Crystal, Symmetry, System, Theory, Remark, min. optical phonon freq. at Γ (imag. as negative) [cm⁻¹]
copper(III) fluoride, C2/m, -2.4% isotropic strain within the (001) plane, HSE06+D3(BJ), -, 174.5
AlB3P2Sb2, P3m1, -, MACE-MPA-0 (machine-learned potential), doubtful: it relaxed to a cell whose proportions differ from the given one's by over 8%, 50.20